| Compound | Case | Method | Remark | Calculated ΔE_g on doping (host-like band edges) [eV] |
|---|---|---|---|---|
| S-substituted BAs (F-43m, As-site dopant fraction 6.25%, dopant concentration 2.3×10²¹ cm⁻³) | periodically doped with neutral impurities, r2SCAN cell parameters from before doping, excluding SOC | LAK on r2SCAN geometries | the same calculation in HSE06 missed its lab check | -0.007 |